First-principles data

Q: What does r2SCAN+rVV10 give for Ga2AlTe3 in C2/m (at 300 K)?
A: The cubic anharmonicity of the forces at classical thermal amplitudes as a percentage of the harmonic term is 18, the percentage share of four-phonon interactions in the scattering of heat-conducting phonons is 8 and the Wigner coherence term as a percentage of total κ_L is 1.

Q: What does r2SCAN give for Heusler Co2MnSn (T = 300 K)?
A: The cubic anharmonicity of the forces at classical thermal amplitudes as a percentage of the harmonic term is 15, the percentage share of four-phonon interactions in the scattering of heat-conducting phonons is 9 and the Wigner coherence term as a percentage of total κ_L is 2.